Compound & Case & Method & Remark & Principal ¹⁷O hyperfine value (smallest in size) [MHz] & Principal ¹⁷O hyperfine value (middle in size) [MHz] & Principal ¹⁷O hyperfine value (largest in size) [MHz] & Core-polarization part of the isotropic ¹⁷O hyperfine coupling [MHz] \\
\hline
monoclinic HfO₂ & Sr_Hf-Liᵢ associate, charge 0, spin 1/2, about C1 symmetry, nucleus: O with 1 Li at 2.01 Å, 2 Hf at 2.02 to 2.10 Å, 1 O at 2.11 Å and 1 Sr at 2.46 Å, 2.11 Å from the atom with the most spin & HSE06 & this charge is never the stable one & 12.1 & 13.7 & -202 & 61.3 \\